Calculated properties

With r2SCAN meta-GGA, we obtain for P_{In} in indium(III) phosphide (InP) (charge +1, Td symmetry, local vibrational mode: the 4th highest of 4, 3-fold degenerate, in a phonon gap) (remark: its lab check passed, but had no case like this; the structure changed as it relaxed; the cell may be too small) a harmonic frequency ω of 228 cm^-1.

With PBEsol ΔSCF on r2SCAN+rVV10 geometries, we obtain for a surface Hf atom (bonded to 4 F and 4 O; 2.2 Å below the adsorbate-free surface's top heavy atom) beside intact adsorbed XeF2 on fluorinated monoclinic HfO2(-111), with 18.3 F per nm² (coverage 0.76 per nm²) (remark: its lab check passed, but had no case like this; the surface is metastable, as it has a lower form; its calibration, in a metal, may not carry over; a bond of the surface opens; less sure for a transition metal in a compound) a Hf 4f7/2 binding energy (referenced to the vacuum level of the adsorbate-free surface, calibrated to one measured line) of 24.23 eV.

With r2SCAN meta-GGA, we obtain for N_{i} in aluminum nitride (AlN) (charge 0, Cs symmetry, local vibrational mode: the only one, mainly a stretch of N-N) a Δω_harm (¹⁴N → ¹⁵N at the defect N) of -18.4 cm^-1 and a ¹⁴N → ¹⁵N isotope shift of the harmonic frequency for an N atom 1.38 Å from the defect N atom of -22.3 cm^-1.

Calculations on intact adsorbed InCl3 on Si(100)-(2×1), with one OH and one H on each dimer, and every OH on the same side of the row (coverage 0.85 per nm²) with r2SCAN on r2SCAN+rVV10 geometries (remark: the surface is metastable, as it has a lower form) yield a vacuum level with the adsorbate relative to that of the adsorbate-free surface of 0.78 eV.

With HSE06-D3(BJ)//r2SCAN+rVV10, we obtain for the reaction O-H* + Ge(OEt)4 → O-Ge(OEt)3* + EtOH (first ligand exchange) on hydroxylated α-Al2O3(0001) surface bearing 15.3 bridging OH per nm² (1.37 nm² cell) (remark: not checked against measurements) an adsorption energy E_ads of the reactant (negative = exothermic) of -1.29 eV, an energy of the separated products relative to the separated reactants of -0.92 eV, an energy of reaction ΔE_r at the most favourable site studied (reactants and products both separated) of -1.17 eV, a relative energy of the adsorbed product state before desorption (separated reactants = 0) of -1.74 eV and a gaseous product desorption energy of 0.82 eV.

Calculations on a free-standing TiO2(110) thin film (rutile, P42/mnm, 6 cation layers) (2×1 cell, bare, doped with 2 Nd for Ti and 1 O vacancy per 38 Å² cell, dopants in the second cation layer) with r2SCAN+rVV10 (remark: not checked against measurements) yield a ⟨ECoN⟩ of Nd of 6.65, a mean Nd bond distance of 2.403 Å, an avg. Nd partial charge (Bader) of 2.17 e, a min. Nd–Nd pair distance of 3.82 Å, a shortest Nd–V_O distance of 1.46 Å and a mean change of the bond vectors well away from the dopants of 0.02 Å.

With GGA-PBEsol, we obtain for the band of the bend of OH bonded to Ge (the lower in wavenumber of 2 such; one mode per cell) at the reacting site after the step Ge-O-H* + Hf(NMe2)4 → Ge-O-Hf(NMe2)3* + HNMe2 (earlier: GeCl4 binds at O-H and loses Cl as HCl, then H2O replaces the grafted group's Cl with OH, releasing HCl (three times)) on α-cristobalite SiO2(101) with 4.9 single silanols per nm² (1.6 nm² cell) (remark: not checked against measurements; the product may have lower forms; rough, from few k-points) an in-plane infrared intensity I_x + I_y per cell of 88 km/mol.

Calculations on Cu on Al's site at the Al core of the 90° Shockley partial in AlAs (F-43m) (Burgers vector 1/6⟨112⟩, line along ⟨110⟩, glide plane (111), core structure: glide set, with the double-period reconstruction, one defect per 16.1 Å of line) with dielectric-dependent r2SCAN hybrid on r2SCAN geometries (remark: the same calculation in r2SCAN missed its lab check in Si; includes the potential of a charged line, which depends on the cell) yield a binding energy to the dislocation (positive = attractive) for a mid-gap Fermi level, charge state +2 at the core and -1 in the bulk of 1.74 eV.

With r2SCAN meta-GGA, we obtain for Ag migration by the interstitial mechanism in Ti3SiC2 (P63/mmc) a QTAIM charge of Ag in the ground-state configuration of -1.04 e, a magnetic moment of the silver atom in the minimum-energy configuration of 0 μB, a ΔV_rel (ground state) of 17.1 Å^3, a shortest Ag–Si interatomic distance in the most stable configuration of 2.38 Å and a shortest Ag–Ti interatomic distance in the most stable configuration of 2.76 Å.

With PBEsol on HSE06 geometries, we obtain for Li on Ga's site next to interstitial H in wurtzite GaN (P63mc) (charge +1, spin 1, about Cs symmetry, nucleus: Ga with 4 N at 1.93 to 1.95 Å, 1.95 Å from the atom with the most spin, mean of 2 alike, the lower in isotropic coupling's size of 2 such) (remark: the isotropic part lacks core polarization) an isotropic hyperfine parameter a(⁶⁹Ga) of -33.7 MHz and an anisotropic part (A∥ − a_iso)/2 of the ⁶⁹Ga hyperfine interaction of 0.97 MHz.

Calculations on a Ga atom (bonded to 5 O; to 6 O without the defect; 3.97 Å from the defect) at an O vacancy (charge +2; the missing O was bonded to 3 In and 1 Ga; nearest metals In at 2.4 Å, In at 2.4 Å, In at 2.5 Å, Ga at 2.6 Å and Ga at 2.6 Å) in amorphous In-Ga-Zn oxide (In:Ga:Zn = 2:3:1) with r2SCAN meta-GGA (remark: such values missed their lab check; a learned potential made the glass; includes a lasting rearrangement of the glass) yield a quadrupole interaction constant C_Q of the ⁷¹Ga nucleus of 13.5 MHz and an asymmetry η_Q of the quadrupole coupling tensor of 0.59.

Calculations on W on In's site near the interface of amorphous HfO2 on amorphous In3GaZn2O8 (0.7 Å into the amorphous In3GaZn2O8 from interface 2, at a site bonded to 6 O) with TASK (remark: one site in one model; a metastable level in HSE06; the glass itself may hold the carrier; not converged with the cell's size) yield a (+2/+1) charge transition level above the VBM of amorphous In3GaZn2O8 of 1.75 eV.

With HSE06 ΔSCF on r2SCAN geometries, we obtain for the (Ge_{Zr} + Ti_{Zr}) complex in monoclinic zirconium dioxide (P2_1/c, #14) (charge 0, atom: O with 1 Ge at 1.89 Å and 2 Zr at 2.20 to 2.23 Å, 1.9 Å from the defect) (remark: such values missed their lab check) an O 1s core-level shift relative to the same site in the perfect crystal of -0.13 eV and an O 1s core-level shift with respect to the site-averaged pristine bulk value of 0.12 eV.

With ωB97M-V with measured sublimation enthalpies and rev-vdW-DF2's formation energy of the solid, we obtain for the reaction Mo((CH3)3CN)2(N(CH3)2)2(g) + 2 SiH3CH3(g) → MoSi2(s) + 2 CH3C(CH2)CH3(g) + 2/3 CH2CCH2(g) + 2 CH3NCH2(g) + 20/3 H2(g) + N2(g) (remark: this method missed its lab check) a Δ_rH(298 K) of 2.52 eV.

With r2SCAN+rVV10//rev-vdW-DF2, we obtain for CH3/CoSi2(111) (Si termination, PF3 precoverage 1.8 nm⁻²) (1.12 nm² cell) (remark: the same calculation in rev-vdW-DF2 missed its lab check on clean surfaces) an adsorption energy E_ads (negative = bound) of -2.25 eV and a weakening of adsorption relative to the clean surface (positive if weaker) of 0.09 eV.

With DD-PBE0, we obtain for interstitial H in amorphous In-Sn oxide (In:Sn = 9:1) (mean over sites, Fermi level at the conduction band minimum, against ½H2) (remark: a learned potential made the glass; not checked against measurements; some of its traps are shallow in r2SCAN, and may ionise in a larger cell) an E_form, charge state -1 of 1.11 eV.

With RPBE//r2SCAN+rVV10, we obtain for the reaction InMe3 → InMe2* + Me* (dissociative adsorption) on bare WO3(001) in the monoclinic phase (1.08 nm² cell) (remark: not checked against measurements) an overall reaction energy, from the separated reactants to the product of 1.20 eV.

With RPBE//rev-vdW-DF2, we obtain for the CH4/CoSi(100) adsorption system (Co/Si-terminated, 6.8 CH3/nm² preadsorbed) (1.17 nm² cell) (remark: the same calculation in rev-vdW-DF2 missed its lab check on clean surfaces) an adsorption energy E_ads (negative = bound) of 0.13 eV and a weakening of adsorption relative to the clean surface (positive if weaker) of 0.00 eV.

Calculations on the (N_{O} + Si_{Hf}) complex in ordered Hf0.5Zr0.5O2 (Pc, #7) (polar orthorhombic phase, Hf and Zr in alternate (001) planes, charge +2, at a 4-fold site of O, C1 symmetry, local vibrational mode: the highest of 4, mainly a stretch of O-N) with HSE06 at r2SCAN's lattice (remark: its lab check passed, but had no case like this) yield a harmonic frequency ω of 1155 cm^-1.

With PBEsol ΔSCF on HSE06 geometries, we obtain for a Si atom (bonded to 4 Si at 2.43 to 2.51 Å; 1.8 Å from the defect's centre; 3.4 Å into the Si from the interface) at a Si vacancy with added H (charge 0; spin moment 1 μB; 3.0 Å into the Si from the interface) in a stack of SiO2 on Si(001) (model 3) (remark: atoms' shifts narrowly missed their lab check; one small model of the interface; atoms move off their sites; the frozen core made Si's shifts 12% too large in test molecules) an initial-state term of the Si 2p XPS chemical shift, measured from the mean peak position within the Si layer of the defect-free model of 0.38 eV and a final-state shift ΔE_FS(Si 2p) from the mean line inside defect-free Si of -0.21 eV.

With rev-vdW-DF2, we obtain for the splitting of adsorbed O2 into 2 oxygen adatoms on the (211) surface of rhodium precovered with 1.7 ethylcyclopentadienyl ligands per square nanometer (1.78 nm² cell) (remark: this method missed its lab check on clean surfaces' barriers; the clean surface's value is doubtful; the clean surface's cell may differ in width) a ΔE_TS relative to the clean surface (gas-phase reference for both) of -0.20 eV.

Calculations on the etch step (*Ge)SiCl3 + *Ge-Cl → *Ge + *Ge + SiCl4(g) (SiCl4 leaving, with a neighbour's Cl; once the site has reacted with 2 Cl2) on Si0.5Ge0.5(100)-2×1 with one Cl saturating the dangling bond of each dimer atom (at the Si that starts bonded to Cl at 2.07, Cl at 2.07, Cl at 2.08, Cl at 2.68 and Ge at 2.55 Å, whose 2.55 Å bond breaks, 1.22 nm² cell) with r2SCAN+rVV10 (remark: includes the strain of a crowded layer; one random arrangement of the alloy) yield a μ_⊥(TS) − μ_⊥(initial surface) per cell, positive toward the vacuum of 0.15 e Å, a partial atomic charge (Hirshfeld) of the reacting Si in the transition structure of 0.31 e and a partial atomic charge (Hirshfeld) of the reacting Cl in the transition structure of -0.01 e.

Calculations on Al on Ti's site next to Ga on Ti's site in rutile TiO2 (P42/mnm) (charge -2, atom: O with 1 Ti at 1.85 Å, 1 Al at 1.89 Å and 1 Ga at 1.97 Å, 1.9 Å from the defect) with r2SCAN meta-GGA yield a ground-state q_Bader(O) of -1.29 e and a Δq_Bader(O) relative to the pristine bulk of -0.12 e.

With transition-state theory on r2SCAN+rVV10, we obtain for the reaction Si-O + H2 → Si-H + H-O of one molecule with one Si-O bond in amorphous Si4O5N2 (at one 1.65 Å bond picked as typical, with the attacked Si bonded to 2 O and 2 N, and the leaving O to 2 Si at an angle of 139° to the bond) (remark: not checked against measurements; a learned potential made the glass; the highest of 2 saddles; no tunnelling or back reaction) a decadic logarithm of the kinetic prefactor in s⁻¹ with the zero-point vibrational term at 25 °C of 12.1, a log10(k/s⁻¹) at 400 °C, with the molecule already next to the bond of -6.9, a base-10 logarithm of the per-bond reaction rate in s⁻¹ under equilibrium with the gas phase (p = 1 bar, T = 400 °C) of -14.0, a decadic logarithm of the kinetic prefactor in s⁻¹ with the zero-point vibrational term at 400 °C of 12.1, a log10(k/s⁻¹) at 900 °C, with the molecule already next to the bond of 1.0 and a base-10 logarithm of the per-bond reaction rate in s⁻¹ under equilibrium with the gas phase (p = 1 bar, T = 900 °C) of -5.3.